Simulation summary

r2SCAN predicts that BiScS₃ (space group P2₁/m) (carriers: electrons, per-atom: 0.05) has a r2SCAN-calculated critical temperature for superconductivity at an electron doping level of 0.05 per atom of 0.0 K, a r2SCAN-based critical temperature for superconductivity in anisotropic theory under n-type doping of 0.05 electrons per atom of 0.0 K, a λ (r2SCAN, electron doping of 0.05 e/atom) of 0.31 and an α²F-weighted log-average phonon energy from r2SCAN with 0.05 excess electrons per atom of 12.9 meV.